Simulation summary

Crystal, Symmetry, Theory, Result
CsLaCd2Te4, P3m1, HSE06 hybrid DFT, calculated E_g (direct) 1.94 eV
Cu3TaSeS3, "R3m, No. 160", HSE06 hybrid DFT, calculated E_g (direct) 2.34 eV; density 5.46 g cm⁻³; energy above the lowest-energy combination of other phases 411 meV atom⁻¹
Cs2KMnF6, I4/mmm, r2SCAN+rVV10, calculated E_g (direct) 1.19 eV
CuO, "P6222, No. 180", r2SCAN meta-GGA, calculated E_g (direct) 0.78 eV
LiMnCl3, R-3, r2SCAN+U, calculated E_g (direct) 4.47 eV
KYS2, "R-3m, No. 166", HSEsol, calculated E_g (direct) 3.98 eV; density 3.17 g cm⁻³; energy above the lowest-energy combination of other phases -198 meV atom⁻¹
Ba4(Se2)(SeH)2F4, I4/mmm, HSE06 hybrid DFT, calculated E_g (direct) 2.57 eV
BaCd(SO4)2, "C2, No. 5", HSE06 hybrid DFT, calculated E_g (direct) 6.53 eV; density 4.01 g cm⁻³; energy above the lowest-energy combination of other phases 12 meV atom⁻¹
Ba2MgSb2, "Ibam, No. 72", HSE06 hybrid DFT, calculated E_g (direct) 1.17 eV
Li2MgVH6, R3, r2SCAN meta-GGA, calculated E_g (direct) 2.40 eV
TlOH, R-3m, HSE06 hybrid DFT, calculated E_g (direct) 3.03 eV
RbK3Ni2C4, P-3m1, HSE06 hybrid DFT, calculated E_g (direct) 1.06 eV